At the a mean-field microkinetic model on rev-vdW-DF2 (worse than guessing on published processes) level, thermal ALD of Ru on Ru(10-11) using RuO4 and H2 (doses: 10 Pa for 2 s then 100 Pa for 10 s, with 5 s purges) (remark: this model missed its lab check; self-limited growth) shows a net growth per cycle (GPC) of Ru at 200 °C of 2.9 atoms/nm² and a net growth per cycle (GPC) of Ru at 300 °C of 3.4 atoms/nm². At the a mean-field microkinetic model on rev-vdW-DF2 (worse than guessing on published processes) level, thermal ALD of RuSi on Ru/Si-terminated CsCl-type RuSi(110) from Ru(EtCp)2, then SiHCl3, then H2 (doses: 10 Pa for 2 s then 100 Pa for 10 s then 100 Pa for 10 s, with 5 s purges) (remark: this model missed its lab check; growth from the precursor alone may be false; the model has no sink for the precursor's carbon, so any that stays limits growth; some by-products' volatility is assumed; self-limited growth, with solid C favoured) shows a net growth per cycle (GPC) of Ru at 400 °C of 0.42 atoms/nm² and a net growth per cycle (GPC) of Si at 400 °C of 0.51 atoms/nm².